DFT results

GGA-PBEsol predicts that the band of the rock of CH3 bonded to C (mixed with the rock of CH2 bonded to C and O; the 3rd highest in wavenumber of 3 such; one mode per cell) at the reacting site after the step O-H* + SiMe3(OEt) → O-SiMe2(OEt)* + CH4 on SiO₂(101) (α-cristobalite, 4.9 single silanols/nm²) (in-plane cell area of 1.6 nm²) (remark: not checked against measurements; the product may have lower forms; rough, from few k-points) has an infrared intensity (per cell, summed over both in-plane directions) of 13 km/mol.
rev-vdW-DF2 gives the band of the antisymmetric C-H stretch of CH3 bonded to N (the 3rd highest in wavenumber of 3 such; one mode per cell) at the reacting site after the step N-H* + Hf(NMe2)4 → N-Hf(NMe2)3* + HNMe2 on β-Si₃N₄(101̄0) surface terminated with 4.5 NH₂ and 4.5 NH per nm² (in-plane cell area of 1.3 nm²) (remark: not checked against measurements; the product may have lower forms) an infrared intensity (per cell, field normal to the surface) of 17 km/mol.
GGA-PBEsol gives the band of the O-H stretch of OH bonded to Ga (one mode per cell) at the reacting site after the step O-MoO2Cl* + H2O → O-MoO2(OH)* + HCl (earlier: MoO2Cl2 binds at O-H and loses Cl as HCl) on OH-terminated amorphous InGaZnO₄ (6.9 OH nm⁻²) (in-plane cell area of 1.2 nm²) (remark: not checked against measurements; one small patch, and a learned potential made the glass; the product may have lower forms) an infrared intensity (per cell, field normal to the surface) of 18 km/mol.
rev-vdW-DF2 predicts that the band of the Si-H stretch of SiH bonded to three Si (4 modes per cell) beside the reacting site before the step SiCl4(g) → SiCl3* + Cl* (at two bonded surface atoms (bare Si and bare Si)) on otherwise H-covered Si(110) (1.3 nm² cell) (remark: not checked against measurements) has an infrared intensity (per cell, field normal to the surface) of 35 km/mol.
r²SCAN+rVV10 gives the band of the rock of CH3 bonded to In (the higher in wavenumber of 2 such; 2 modes per cell) at the reacting site after the step O-H* + InMe3 → O-InMe2* + CH4 on hydroxylated monoclinic HfO₂(1̄11) slab carrying 2.3 bridging and 2.3 terminal OH groups per square nanometer (in-plane cell area of 1.3 nm²) (remark: not checked against measurements; noisy force constants; the product may have lower forms) an infrared intensity (per cell, field normal to the surface) of 36 km/mol.
r²SCAN+rVV10 gives the band of the torsion of CH3 bonded to three Ru (mixed with the rock of CH3 bonded to three Ru; 3 modes per cell) at the reacting site after the step AlMe2* → AlMe* + Me* (earlier: AlMe3 monomer dissociates at its bond to Me) on bare Ru(0001) (1.0 nm² cell) (remark: not checked against measurements; one Me had left the Al atom beforehand, which the equation doesn't show; the product may have lower forms) an infrared intensity (per cell, field normal to the surface) of 0.0 km/mol.